Calculated properties

According to r2SCAN+rVV10, La4NiSb5 in P4/nmm has a volume per atom of 31.1 A^3/atom.
According to r2SCAN+rVV10, Cu5(BO3)Se in Pnma has a volume per atom of 11.8 A^3/atom.
According to r2SCAN, TiCN2 in P2/c has a volume per atom of 10.1 A^3/atom.
According to r2SCAN, Co3Cu5 in R-3m has a volume per atom of 11.2 A^3/atom.
According to r2SCAN, In2Ge in P3m1 has a volume per atom of 26.2 A^3/atom.
According to r2SCAN, ScRh3O6 in Pc has a volume per atom of 10.4 A^3/atom.
According to r2SCAN, V16Zn3Sn5 in P4/mmm has a volume per atom of 15.5 A^3/atom.
According to r2SCAN, Mg3O2 in P4/nmm has a volume per atom of 11.8 A^3/atom.